Q: What does rev-vdW-DF2 give for the reaction Ir(EtCp)(cod)* → Ir(cyclo[C(CHCH3)CHCHCHCH])(cod)* + H* on Ir(111) precovered with 1.2 (EtCp) per nm² (1.61 nm² cell, cod: 1,5-cyclooctadiene) (remark: this method missed its lab check on clean surfaces' barriers; the barrier may be too high, as the path starts above the reactants' lowest state)?
A: The energy barrier for the surface reaction from the adsorbed initial state is 0.93 eV.

Task: estimate the rev-vdW-DF2 result for the reaction AlCpCl* → AlCl* + (Cp)* on Al/Sc-terminated Al3Sc(111) (remark: this method missed its lab check).
Answer: energy barrier for the surface reaction from the adsorbed initial state 0.35 eV

Q: What does RPBE//rev-vdW-DF2 give for breakdown of CH₃N(C)CH already adsorbed on rhodium (111) into CH₃NCH* and adsorbed C?
A: The energy barrier for the surface reaction from the adsorbed initial state is 0.97 eV.

Task: estimate the optB88-vdW//rev-vdW-DF2 result for the reaction CH2N(CH2)NH2* → CH2NCH2* + NH2* on Cu(111) (remark: the same calculation in rev-vdW-DF2 missed its lab check).
Answer: energy barrier for the surface reaction from the adsorbed initial state 0.77 eV

Q: What does r²SCAN+rVV10//rev-vdW-DF2 give for the reaction SiClOCH(CH2N(CH3)2)(CH3)* → SiOCH(CH2N(CH3)2)(CH3)* + Cl* on Ni/Si-terminated NiSi(010) (axes b < a < c) (remark: the same calculation in rev-vdW-DF2 missed its lab check; the surface itself rearranges)?
A: The energy barrier for the surface reaction from the adsorbed initial state is 0.42 eV.

Q: What does rev-vdW-DF2 give for the reaction AlHBr(a) → AlH(a) + Br(a) on Al-terminated γ-TiAl(110) (remark: this method missed its lab check)?
A: The energy barrier for the surface reaction from the adsorbed initial state is 0.19 eV.

Task: estimate the r²SCAN+rVV10//rev-vdW-DF2 result for the dissociation of CH₂NH* into CH₂N* and H* on the Si-terminated HfSi(210) surface (lattice parameters b < c < a) (remark: the same calculation in rev-vdW-DF2 missed its lab check).
Answer: energy barrier for the surface reaction from the adsorbed initial state 1.11 eV and E_TS relative to the gas-phase reactant -0.91 eV

Task: estimate the optB88-vdW//rev-vdW-DF2 result for the dissociation of adsorbed SiI₂OCH(CH₃)₂ into adsorbed CH₃CH(CH₃)O and SiI₂ on Si-terminated C49 TiSi₂(021) (lattice parameters a < c < b) (remark: the same calculation in rev-vdW-DF2 missed its lab check).
Answer: energy barrier for the surface reaction from the adsorbed initial state 0.40 eV

Q: What does r²SCAN+rVV10//rev-vdW-DF2 give for *N₂H₄ → *NH₂NH + *H on NH*-precovered Mo(110), 12.5 NH* nm⁻² (1.12 nm² cell) (remark: the same calculation in rev-vdW-DF2 missed its lab check on clean surfaces' barriers; the barrier may be too high, as the path starts above the reactants' lowest state)?
A: The energy barrier for the surface reaction from the adsorbed initial state is 1.07 eV, the E_a of the reverse step, with the products adsorbed apart as the reference is 1.60 eV and the coverage-induced shift of the transition-state energy from its clean-surface value, both relative to the gas phase is 1.47 eV.

Task: estimate the optB88-vdW//rev-vdW-DF2 result for the elementary step Hf(NH₂)Cl₄* → HfCl₄* + NH₂* on HfN(100) with mixed Hf/N termination (remark: the same calculation in rev-vdW-DF2 missed its lab check; the program warned about an electronic state).
Answer: energy barrier for the surface reaction from the adsorbed initial state 1.07 eV

Task: estimate the rev-vdW-DF2 result for the dissociation of adsorbed SiF₂(CH₃)₂ into adsorbed SiF(CH₃)₂ and F on W(110) (remark: this method missed its lab check; DFT didn't follow the whole path).
Answer: energy barrier for the surface reaction from the adsorbed initial state 0.33 eV and E_TS relative to the gas-phase reactant -0.10 eV

Task: estimate the rev-vdW-DF2 result for CO* → C* + O* on the Si-terminated (101̄2) surface of TaSi₂ (remark: this method missed its lab check).
Answer: energy barrier for the surface reaction from the adsorbed initial state 1.03 eV and E_TS relative to the gas-phase reactant -0.40 eV

Q: What does RPBE//rev-vdW-DF2 give for the surface reaction TiHN(ads) → TiH(ads) + N(ads) on TiN(100) with mixed N/Ti termination (remark: the saddle has no imaginary mode on a rigid slab)?
A: The energy barrier for the surface reaction from the adsorbed initial state is 3.33 eV.

Task: estimate the RPBE//rev-vdW-DF2 result for the reaction CH2C(CH2)NCHC* → CH2C(CH2)N* + CHC* on Ni-terminated δ-Ni2Si(100) (axes b < a < c) (remark: the surface itself rearranges).
Answer: energy barrier for the surface reaction from the adsorbed initial state 1.18 eV

Task: estimate the optB88-vdW//rev-vdW-DF2 result for cleavage of hydrogen from surface-bound SiH₃Cl, with SiH₂Cl and H both staying adsorbed, on NbSi₂(101̄2) terminated by silicon (remark: the same calculation in rev-vdW-DF2 missed its lab check).
Answer: energy barrier for the surface reaction from the adsorbed initial state 0.03 eV and E_TS relative to the gas-phase reactant -0.81 eV

Q: What does r²SCAN+rVV10//rev-vdW-DF2 give for the reaction CCHCHCHC(C)CHC* → CCHC(C)CHCHCC* + H* on Ru(0001) (remark: the same calculation in rev-vdW-DF2 missed its lab check)?
A: The energy barrier for the surface reaction from the adsorbed initial state is 1.41 eV.